DFT results

| Crystal | Space group | Method | Remark | Magnetization M [Bohr magnetons per atom] |
|---|---|---|---|---|
| CaY2Se4 | P2/m | r²SCAN | - | 0.00 |
| AsMnZr | Pnma | r2SCAN+rVV10 | - | 0.00 |
| HfN2Sc | C2/m | r²SCAN | - | 0.00 |
| BaMg2N2 | P-3m1 | r²SCAN | - | 0.00 |
| C2CrTi | R-3m | GGA-PBEsol | - | 0.00 |
| CaPbZn | P63mc | r²SCAN | - | 0.00 |
| O32Pd23PtSr8 | I-4m2 | r²SCAN | - | 0.00 |
| Fe3NbNi2O24P6 | R3 | r2SCAN+U | the magnetic order is undecided | 0.03 |
| Co13Fe4Sm2 | C2/m | r²SCAN | 4f moments left out | 1.69 |
| PmNiSi3 | I4mm | r²SCAN | 4f moments left out | 0.00 |
| HgTh2 | I4/mcm | r²SCAN | - | 0.00 |
| La2Zr2O7 | Cmc21 | HSE | - | 0.00 |
| Al7CrO48Ta16 | Fmmm | r²SCAN | - | 0.00 |
| BiO32P8Sb7 | Cm | rev-vdW-DF2 | - | 0.00 |
| Sb4Tb5Te | Immm | r²SCAN | 4f moments left out | 0.00 |
| MnRu5Sc6 | Immm | r²SCAN | - | 0.00 |
| B2Rh5Sc3 | P4/mbm | r2SCAN+rVV10 | - | 0.00 |
| CrCsO7V2 | P2/c | r2SCAN+U | the magnetic order is undecided | 0.27 |
| GdNi2P2 | I4/mmm | r²SCAN | - | 0.00 |
| V2Pd5Pt5 | C2/m | r2SCAN+rVV10 | - | 0.00 |
| ZnNiGeO4 | Pnma | HSE | - | 0.00 |
| GdInIr | P-62m | r²SCAN | - | 0.00 |
| B2Ru5Ta3 | P4/mbm | GGA-PBEsol | - | 0.00 |
| Ni(VO)2(PO4)2·4H2O | I4/m | r2SCAN+U | the magnetic order is undecided | 0.15 |